DFT results

Crystal & Symmetry & Theory & Result \\
\hline
Ba7Sb3O2 & I4/mmm, No. 139 & r2SCAN+rVV10 & stiffness matrix element C11 74.6 GPa; stiffness matrix element C12 26.1 GPa; stiffness matrix element C13 27.1 GPa; stiffness matrix element C33 57.6 GPa; stiffness matrix element C44 18.8 GPa; stiffness matrix element C66 24.3 GPa \\
Hf2TiAgN & P4/mmm, No. 123 & r2SCAN & volume 16.1 A^3/atom \\
La2Ir4AuSn3 & P-4m2, No. 115 & r2SCAN & average QTAIM atomic volume of La 21.7 Å^3; average QTAIM atomic volume of Ir 24.0 Å^3; average QTAIM atomic volume of Au 21.3 Å^3; average QTAIM atomic volume of Sn 18.4 Å^3 \\
Ti2Ge & I4/mmm, No. 139 & r2SCAN & formation energy -0.65 eV per atom \\
potassium nickel trichloride (KNiCl3) & P63cm, No. 185 & HSE06 & largest absolute integrated magnetization in any Ni atomic sphere 1.68 μ_B \\
Zr3Pd4Sb4 & Pm, No. 6 & r2SCAN & stiffness matrix element C46 1.7 GPa \\
AlAsS3 & C2/m, No. 12 & r2SCAN+rVV10 & conduction-band effective mass 0.42 m0 \\
In2Ga2Sn & P4/mbm, No. 127 & r2SCAN & width of the photon-energy range with hyperbolic dispersion 0.00 eV; average interband contribution to Im(ε) in the 800–2500 nm range 103 \\
KIBrF & R3m, No. 160 & r2SCAN+rVV10 shifted to the HSE06 gap & calculated absorption edge offset above E_g 0.88 eV; direct absorption edge (α = 10 μm⁻¹) 5.03 eV; direct optical absorption coefficient α at λ = 589 nm 0.00 per μm; ideal solar cell efficiency η (thickness L = 0.5 μm, direct absorption) 4.3 % \\
Ag2HgTcF8 & P2/m, No. 10 & r2SCAN & conduction-band effective mass 0.69 m0 \\
AgSbSCl2 & Cmcm, No. 63 & r2SCAN+rVV10 & Cl NQCC (absolute value) 16.8 MHz; highest-frequency Cl NQR line 8.74 MHz \\
Rh2CuSi & P4/mmm, No. 123 & r2SCAN & unscreened Drude plasma energy 5.13 eV; minimum unscreened plasma energy over polarizations 4.66 eV; lowest plasmon frequency 20.49 eV; absorptance averaged over the solar spectrum in the opaque limit 43 %; visible light transmittance of a 10 nm film 25 %; width of the photon-energy range with hyperbolic dispersion 0.00 eV \\
La3TeO7 & Cmcm & HSE06 & calculated band gap with SOC 0.00 eV \\
La2Mg4RhPd & Amm2, No. 38 & r2SCAN & stiffness matrix element C44 16.7 GPa; stiffness matrix element C55 31.4 GPa; stiffness matrix element C66 46.3 GPa \\
CaEuFeNbO6 & F-43m, No. 216 & r2SCAN+U & magnetisation μ_0M 0.19 T; spin polarisation at the Fermi level 100 % \\
ZrNb2Mn3 & P4/mmm, No. 123 & r2SCAN & reflectivity (450 nm) 46 %; reflectivity (550 nm) 49 %; reflectivity (633 nm) 52 %; reflectivity (650 nm) 53 % \\
LaScPd & P4/nmm & r2SCAN & ρ × λ (worst axis) 15.5 ×10⁻¹⁶ Ω m² \\
Ba3PtAu & C2/m, No. 12 & r2SCAN & average QTAIM charge of Ba 1.10 e; average QTAIM charge of Pt -1.79 e; average QTAIM charge of Au -1.51 e \\
CsBC2F8 & P21/m, No. 11 & r2SCAN & first-neighbor distance r(C–F) 1.36 Å; first-neighbor distance r(B–F) 1.41 Å; first-neighbor distance r(Cs–F) 3.03 Å \\
Sr6Au2O & P21/c, No. 14 & HSE06 & calculated energy band gap 0.00 eV \\
Ho3Cu4Sn4 & C2/m, No. 12 & r2SCAN & formation energy -0.56 eV per atom \\
Ca2Pt2Si3 & Cmcm & r2SCAN & formation energy -0.85 eV per atom \\
tellurium dioxide (TeO2) & C2/c, No. 15 & r2SCAN+rVV10 & m_h at 34° to the (001) plane normal 0.52 m0; hole effective mass at 34 degrees from the crystallographic a direction 1.8 m0; m_h* along b 2.8 m0 \\
SrGdCuTe2S & Cmcm, No. 63 & r2SCAN+rVV10 & zz component of the Te electric-field-gradient tensor in its principal axis system 13.8 ×10²¹ V/m²; EFG asymmetry parameter η at the Te site 0.47; zz component of the S electric-field-gradient tensor in its principal axis system 5.91 ×10²¹ V/m²; EFG asymmetry parameter η at the S site 0.53; S NQCC (absolute value) 9.91 MHz; highest-frequency S NQR line 5.18 MHz \\